Calculated properties

* low-density amorphous InGaZnO4 (4.75 g/cm³), nearest metal to an H on metal at an O vacancy holding one H (charge -1; with two electrons trapped on metals): r²SCAN ΔSCF (remark: not checked against measurements; a learned potential made the glass; some sites may ionize in a larger cell; most sites are probably less stable than at charge +1) scatter (1σ) of the core-level Zn 2p binding-energy shift (over 5 sites where that is Zn) 0.42 eV
* non-crystalline In–Ga–Zn oxide with [In]:[Ga]:[Zn] = 3:2:1, metal atom (of those within 4 Å) whose 1s level changes most at an O vacancy (charge +2): r²SCAN ΔSCF (remark: not checked against measurements; a learned potential made the glass; most sites include a lasting rearrangement of the glass) scatter (1σ) of the core-level Zn 2p binding-energy shift (over 9 sites where that is Zn) 0.43 eV
* amorphous Ga-Zn oxide (Ga:Zn = 1:5), nearest metal to an H on metal at an O vacancy holding one H (charge -1; with two electrons trapped on metals): r²SCAN ΔSCF (remark: not checked against measurements; a learned potential made the glass; some sites may ionize in a larger cell; some sites aren't minima in HSE06; most sites are probably less stable than at charge +1) scatter (1σ) of the core-level Zn 2p binding-energy shift (over 19 sites where that is Zn) 0.28 eV